According to HSE06, an O vacancy near the interface of HfO2/SiO2 on Si(001) (model 2) (0.6 Å into the amorphous SiO2 from interface 3, the second interface of SiO2 with HfO2, at a site bonded to 1 Hf + 1 Si, Fermi level at the VBM of Si, against O2 molecules) (remark: one site in one model; not checked against measurements) has an E^f (q = +1) of 5.78 eV and an E^f (q = 0) of 5.74 eV.

At the optB88-vdW//rev-vdW-DF2 level, CHCCHCC* on Al/Ru-terminated RuAl(110) (remark: the same calculation in rev-vdW-DF2 missed its lab check) shows an energy of formation from CH₄(g) and H₂(g) of 6.00 eV.

At the optB88-vdW//rev-vdW-DF2 level, SiH₂OC(CH₃)(CHC(CH₃)(O)) adsorbed on the Rh (100) facet (remark: the same calculation in rev-vdW-DF2 missed its lab check; some starts fell apart, so it may be short-lived) shows an E_form using CH₄, H₂O, SiH₄ and H₂ gases as references of 1.90 eV.

According to HSE06, O_i defect in amorphous In-Ga-Zn oxide, cation ratio In:Ga:Zn = 2:1:2 (where the defect of charge 0 is a peroxide species, first O coordinated to Ga at 1.88 Å and In at 2.24 Å, second to In at 2.19 and 2.24 Å, E_F at the bottom of the conduction band, with respect to 1/2 O₂) (remark: a learned potential made the glass; not checked against measurements, and a related check on crystals missed; one site in one model; includes a lasting rearrangement of the glass) has a defect formation energy E^f[X^q] for q = -2 of -0.66 eV.

At the r2SCAN+rVV10//rev-vdW-DF2 level, Ni(CH2CHCH2)Cp adsorbed on Al-terminated Ni2Al3(10-11) (remark: the same calculation in rev-vdW-DF2 missed its lab check) shows a formation energy with respect to gas-phase allyl(cyclopentadienyl)nickel of -1.26 eV and a formation energy (reference species: Ni(s), CH₄(g), H₂(g)) of 9.64 eV.

According to optB88-vdW//rev-vdW-DF2, SiH₃SiH₂SiH₂ adsorbed on the silicon-terminated (112) face of tetragonal MoSi₂ already covered with 8.1 chlorine atoms per square nanometer (periodic surface cell of 1.24 square nanometres) (remark: the same calculation in rev-vdW-DF2 missed its lab check on clean surfaces; the surface itself rearranges; the layer rearranges into a higher form than its reference, and a lower one may exist; the layer has a lower arrangement that the search missed; may include a further rebuilding of the surface) has an energy of formation from SiH₄(g) and H₂(g) of 0.21 eV and an adsorption energy penalty vs. the clean surface (positive = weaker binding) of 1.27 eV.

At the rev-vdW-DF2 level, atomic H adsorbed on Co/Si-terminated CoSi(100) precovered with 1.9 (Cp) per nm² (1.56 nm² cell) (remark: this method missed its lab check on clean surfaces) shows a ΔE_f (vs. H₂(g)) of -0.25 eV.

At the HSE06 level, interstitial H near the interface of SiO2 on Ge(001) (5.6 Å into the amorphous SiO2 from interface 2, bonded to 1 O at charge +1, bonded to 1 Si at charge -1, Fermi level at the VBM of Ge, against H2 molecules) (remark: one site in one model; not checked against measurements) shows an E^f (q = 0) of 2.54 eV and an E^f (q = -1) of 2.53 eV.